[r2SCAN meta-GGA] Zr5SbAs2 [I4/mcm]: interband ε2 (0.5 eV) = 71, interband ε2 (0.75 eV) = 47, interband ε2 (1 eV) = 42, interband ε2 (1.25 eV) = 30, interband ε2 (1.5 eV) = 24, interband ε2 (2 eV) = 17
[r2SCAN meta-GGA] Sn2Pd4Mg3 [P-3m1, trigonal]: interband ε2 (0.5 eV) = 87, interband ε2 (0.75 eV) = 31, interband ε2 (1 eV) = 12, interband ε2 (1.25 eV) = 8.9, interband ε2 (1.5 eV) = 5.5, interband ε2 (2 eV) = 3.7
[r2SCAN meta-GGA] Sc4AuCBi [Cmcm]: interband ε2 (0.5 eV) = 36, interband ε2 (0.75 eV) = 30, interband ε2 (1 eV) = 20, interband ε2 (1.25 eV) = 17, interband ε2 (1.5 eV) = 14, interband ε2 (2 eV) = 13
[r2SCAN meta-GGA] Pt6LaCa8 [R-3, rhombohedral]: interband ε2 (0.5 eV) = 57, interband ε2 (0.75 eV) = 45, interband ε2 (1 eV) = 37, interband ε2 (1.25 eV) = 25, interband ε2 (1.5 eV) = 15, interband ε2 (2 eV) = 5.4
[r2SCAN meta-GGA] ZnZr [Pnma, orthorhombic]: interband ε2 (0.5 eV) = 76, interband ε2 (0.75 eV) = 46, interband ε2 (1 eV) = 27, interband ε2 (1.25 eV) = 26, interband ε2 (1.5 eV) = 27, interband ε2 (2 eV) = 21
[r2SCAN meta-GGA] Sr3Pd4In4 [I-43m]: interband ε2 (0.5 eV) = 93, interband ε2 (0.75 eV) = 89, interband ε2 (1 eV) = 42, interband ε2 (1.25 eV) = 30, interband ε2 (1.5 eV) = 13, interband ε2 (2 eV) = 6.8
[r2SCAN meta-GGA] GaZnCa2 [Amm2, orthorhombic]: interband ε2 (3 eV) = 6.5, interband ε2 (5 eV) = 4.6
[r2SCAN meta-GGA] Ga3Pd9Sr [C2/m, monoclinic]: interband ε2 (3 eV) = 11, interband ε2 (5 eV) = 4.9
[r2SCAN meta-GGA] Zn2Au5Sr [Immm, orthorhombic]: interband ε2 (0.5 eV) = 81, interband ε2 (0.75 eV) = 55, interband ε2 (1 eV) = 44, interband ε2 (1.25 eV) = 32, interband ε2 (1.5 eV) = 25, interband ε2 (2 eV) = 14
[r2SCAN meta-GGA] Cu4Mg2Ca [I4/mmm, tetragonal]: interband ε2 (3 eV) = 7.2, interband ε2 (5 eV) = 3.5
[r²SCAN+rVV10] RbYbS2 [R-3m]: interband ε2 (0.5 eV) = 0.83, interband ε2 (0.75 eV) = 4.3, interband ε2 (1 eV) = 2.6, interband ε2 (1.25 eV) = 1.4, interband ε2 (1.5 eV) = 1.0, interband ε2 (2 eV) = 0.84
[r2SCAN meta-GGA] TiGa2 [I41/amd]: interband ε2 (0.5 eV) = 58, interband ε2 (0.75 eV) = 43, interband ε2 (1 eV) = 36, interband ε2 (1.25 eV) = 29, interband ε2 (1.5 eV) = 25, interband ε2 (2 eV) = 23